hydroxylated (101) surface of α-cristobalite SiO2, 4.9 OH nm⁻², all single silanols, reaction O-H* + Ni(iPr-amd)2 → O-Ni(iPr-amd)* + HiPr-amd (first ligand exchange; iPr-amd = N,N'-diisopropylacetamidinato), 1.63 nm² slab cell
functional: HSE06-D3(BJ)//r²SCAN+rVV10
remark: r2SCAN+rVV10 missed its lab check on barriers; a spin crossing wasn't calculated; the path was followed in a higher electronic state; the saddle covers only part of the step
activation energy with respect to the adsorbed reactant: 0.63 eV
ETS − E(separated reactants): -0.75 eV
Eb,rev referenced to the adsorbed products: 0.96 eV
Ea,overall incl. desorption (largest energy increase from any state to a later one): 1.25 eV